(CNCl)4(CCl4) (I-4) was studied in r²SCAN+D4, where its crystal density equals 1.67 g cm⁻³ and its signed distance to the hull of all other phases (positive above) equals 336 meV/atom.
Cu3GaHfSe4 (P-43m) was studied in r2SCAN meta-GGA, where its cell volume per atom equals 24.4 Å³ per atom.